Task: estimate the r2SCANh result for Zn16Si8O31S in P1.
Answer: computed band gap 3.45 eV

Q: What does r2SCANh give for Sr24Ge7O36(CO4) in I-4m2?
A: The computed band gap is 4.53 eV.

Q: What does HSEsol give for Mg4HgCd8Zn3Te16 in I-4?
A: The computed band gap is 1.90 eV.

Q: What does DD-RSH-CAM with spin-orbit coupling give for BaZnS2 in Pnma?
A: The computed band gap is 3.45 eV.

Q: What does HSE06 give for Cd4MnTeSe4 in I-4?
A: The computed band gap is 1.48 eV.

Task: estimate the HSEsol result for PbMg24Zn7Te32 in P-43m.
Answer: computed band gap 1.90 eV

Task: estimate the HSE06 result for CdSe2O5 in C2/c.
Answer: computed band gap 4.62 eV

Q: What does r2SCANh give for Zn8ScO5(BO3)2(OH)3 in C2 (no spin)?
A: The computed band gap is 3.68 eV.

Task: estimate the HSE06 result for Y4Cu4W7TeO32 in P1.
Answer: computed band gap 2.25 eV

Q: What does HSE06 give for Sr4MoO6 in R-3c?
A: The computed band gap is 1.77 eV.

Task: estimate the HSE06 result for LiTaWO6 in R3.
Answer: computed band gap 4.18 eV

Q: What does HSE06+D3 give for Cu2ZnSnTeSe3 in Cm?
A: The computed band gap is 0.69 eV.

Task: estimate the r2SCAN result for In2GaP3 in I-4m2.
Answer: computed band gap 1.22 eV

Q: What does HSE06 give for Ag2ZnSnTe3S in Cm?
A: The computed band gap is 0.46 eV.

Task: estimate the r2SCAN result for CaZrNi2As2 in P-3m1.
Answer: computed band gap 0.00 eV

Task: estimate the HSE06 result for Pd4GaGe in Pnma.
Answer: computed band gap 0.00 eV